DFT results

With TASK, we obtain for interstitial H in the HfO2/Ge(001) interface region (1.2 Å into the Ge from interface 2, the lower (001) face of Ge against HfO2, bonded to 1 O at charge +1, bonded to 1 O at charge -1) (remark: one site in one model; includes a wider rearrangement of the stack; the H stays a proton, with its electrons on the stack's own atoms; its depth differs with its charge; the same calculation in HSE06 missed its lab check) a thermodynamic charge-state transition energy (+1/-1) from the top of the germanium valence band of 0.61 eV. With r2SCAN meta-GGA, we obtain for interstitial H in the Al2O3/Ge(001) interface region (0.2 Å into the Ge from interface 1, the upper (001) face of Ge against Al2O3, bonded to 1 O at charge +1, bonded to 1 Ge at charge -1) (remark: one site in one model; one charge is only metastable; not converged with the cell's size; the same calculation in HSE06 missed its lab check) a thermodynamic charge-state transition energy (0/-1) from the top of the germanium valence band of -0.20 eV. Calculations on interstitial H near the interface of pseudomorphic Ge on Si(001) (d = 4.1 Å into Si from interface 1, 2-fold Si coordination for q = +1, 1-fold for q = -1) with TASK (remark: one site in one model; one charge is only metastable; the same calculation in HSE06 missed its lab check) yield a thermodynamic charge-state transition energy (0/-1) from the top of the germanium valence band of -0.33 eV. With HSE06 hybrid DFT, we obtain for a Ge dangling bond (backed by two Ge and one O) with P in place of the Ge near the interface of GeO2 on Ge(001) (0.8 Å into the Ge from interface 1) (remark: one site in one model; one charge is only metastable; this method missed its lab check) a thermodynamic charge-state transition energy (+1/0) from the top of the germanium valence band of -0.57 eV.